DFT results

1. AlMe3 adsorbed on α-cristobalite SiO2(101) with 4.9 Si-CH3 per nm², 0.61 intact molecules per nm²: r2SCAN+rVV10 (remark: not checked against measurements; counts from the monomer, though the vapour can be largely dimers) E_slab+ads − E_slab − E_ads,free -0.42 eV
2. aqueous conversion of [Ru(HO2)(OH)(H2O)4]²⁺ (octahedral, triplet, ligand bound by 1 O, protonated at O) to [Ru(HO2)(OH)(H2O)4]²⁺ (octahedral, singlet, ligand bound by 1 O, protonated at O), ligand, in any protonation state: peroxide: ωB97M-V/SMD//B3LYP-D4 with no outer waters (remark: not checked against measurements) standard Gibbs energy change at 25 °C 3.7 kJ mol⁻¹
3. hydroxylated α-Al2O3(0001) (15.3 bridging OH/nm²), Cl atom (bonded to Ti; accepting an H bond from O; one of 4 alike) of intact adsorbed TiCl4, coverage = 0.73/nm2: PBEsol ΔSCF on r2SCAN+rVV10 geometries (remark: not checked against measurements) Cl 2p3/2 BE shift (reference: Cl attached to Ti in TiCl4 vapor) -4.10 eV
4. 4H-SiC (space group P63mc), Mn on C's site, 4H polytype, quasi-cubic (k) C site, charge +2, 3 unpaired electrons, Mn relaxed off the site, like an interstitial beside a vacancy: DFT-PBEsol (remark: from a small supercell, whose images affect the defect strongly) interatomic distance between Mn and the 4th through 6th closest of the silicon atoms adjacent to it or to its unrelaxed position 2.48 Å, Mn–Si stretching force constant for the 4th to 6th nearest Si among the neighbors of Mn and of its initial site 4.2 eV/Å², Mn–Si distance (7th nearest Si among the neighbors of Mn and of its original site) 3.46 Å, Mn–Si stretching force constant for the 7th nearest Si among the neighbors of Mn and of its initial site -1.1 eV/Å²
5. InF3(01-12) facet, reaction In* + 3 F* + 3 HI(g) → In vacancy + InI3(g) + 3 HF(g) at a top In atom (originally bonded to 6 F), lateral cell area of 1.17 nm²: RPBE//r2SCAN+rVV10 (remark: r2SCAN+rVV10 missed its lab check on which materials etch) overall ΔE per removed atom 0.66 eV
6. NiAl bicrystal (CsCl structure type) with Ni atoms replaced by Si at its Σ9 (221)[1-10] symmetric tilt boundary, GB solute coverage = 1.35 atoms nm⁻²: LAK + Landauer transport (remark: the same calculation in r2SCAN missed its lab check on pure metals' clean boundaries; a lower structure may exist; may not be converged) segregation-induced change in GB specific resistance -0.090 fΩ m², area-normalized resistance 1.09 fΩ m², mean electron reflectance 53.6 %, areal Landauer conductance 0.4911 ×10¹⁵ S/m²
7. Si-rich a-SiN:H with 13 at.% H (Si52N56H16 model), reaction Si-H + HF → Si-F + H2 of one molecule with one Si-H bond, at one 1.48 Å bond picked as typical, with the attacked Si bonded to 1 H and 3 N, and the leaving H to 1 Si, with the molecule beside it, before it reacts: r2SCAN+rVV10 (remark: the glass is a bond-switching model) interatomic distance from the attacked Si center to the leaving-group H 1.47 Å, distance from the molecule-derived F to the attacked Si site 3.65 Å, distance d(F–H) between the molecule's F and the H being transferred 0.96 Å, H–H distance between the leaving and transferred atoms 2.52 Å
8. HfO2 (amorphous, initially bare) after 2-for-1 substitution of Cl for O at 0.8 O sites per square nanometer, lateral cell area of 1.20 nm²: RPBE//r2SCAN+rVV10 (remark: one patch of a glass that a learned potential made) vacuum-level shift ΔE_vac from the unmodified surface, with the slab-interior potential as reference 0.51 eV